Computed values

La5Ga4Al [P4/mmm] | DFT-PBEsol | theoretical band-gap energy: 0.00 eV
Pb3SnSe3Te [P4mm, no. 99], (110)-oriented surface, 6.3 Å film | hybrid DFT (HSE06) | theoretical band-gap energy: 1.17 eV